Calculated properties

Ca2ZrO4 (Pbam, orthorhombic) was studied in r2SCAN meta-GGA, where its crystal density equals 4.22 g/cm^3, its E_hull (compound itself excluded from the hull) equals -7 meV/atom and its E_coh equals 6.53 eV/atom.